1. CaZn2Sn2 (space group C2/m): r²SCAN ω$_p$ 1.86 eV, √⟨v_F²⟩ 6.00 ×10⁵ m/s, figure of merit ρ$_{0λ}$ 90.8 ×10⁻¹⁶ Ω m², lowest Drude plasma frequency 1.31 eV, largest principal value of ω$_p$ 2.57 eV, ρ$_{0λ}$ along the best axis 51.4 ×10⁻¹⁶ Ω m²
2. Fe$_2$GdAsN (space group Cmcm): r²SCAN ω$_p$ 1.42 eV, √⟨v_F²⟩ 2.03 ×10⁵ m/s, figure of merit ρ$_{0λ}$ 53.3 ×10⁻¹⁶ Ω m², lowest Drude plasma frequency 1.09 eV, largest principal value of ω$_p$ 1.83 eV, ρ$_{0λ}$ along the best axis 36.1 ×10⁻¹⁶ Ω m²
3. ZnNiMn$_2$N (space group P4/mmm): r²SCAN ω$_p$ 2.69 eV, √⟨v_F²⟩ 2.62 ×10⁵ m/s, figure of merit ρ$_{0λ}$ 20.2 ×10⁻¹⁶ Ω m², lowest Drude plasma frequency 2.16 eV, largest principal value of ω$_p$ 3.50 eV, ρ$_{0λ}$ along the best axis 12.7 ×10⁻¹⁶ Ω m²
4. AlZnAu$_4$Mg$_2$ (space group R-3m): r²SCAN ω$_p$ 8.35 eV, √⟨v_F²⟩ 13.4 ×10⁵ m/s, figure of merit ρ$_{0λ}$ 9.64 ×10⁻¹⁶ Ω m², lowest Drude plasma frequency 8.05 eV, largest principal value of ω$_p$ 8.50 eV, ρ$_{0λ}$ along the best axis 9.31 ×10⁻¹⁶ Ω m²